Simulation summary

Within PBEsol on HSE06 geometries, an O vacancy (charge 0; 0.6 Å into the amorphous InGaZn4O7 from the interface; nearest its centre are Ga at 1.5 Å, Hf at 2.0 Å and Zn at 2.0 Å) in a stack of amorphous InGaZn$_4$O$_7$ capped with amorphous HfO$_2$ (remark: atoms' shifts narrowly missed their lab check; one small model of the interface) is found to have a defect-induced initial-state ΔE$_B$(Ga 2p) for one atom at a distance of 1.5 Å from the defect center of 0.03 eV, a defect-induced initial-state ΔE$_B$(Hf 4f) for one atom at a distance of 2.0 Å from the defect center of 0.27 eV, a defect-induced initial-state ΔE$_B$(Zn 2p) for one atom at a distance of 2.0 Å from the defect center of 0.16 eV, a defect-induced initial-state ΔE$_B$(O 1s) for one atom at a distance of 2.3 Å from the defect center of 0.47 eV, a defect-induced initial-state ΔE$_B$(O 1s) for one atom at a distance of 2.8 Å from the defect center of 0.16 eV and a defect-induced initial-state ΔE$_B$(O 1s) for one atom at a distance of 2.9 Å from the defect center of -0.08 eV.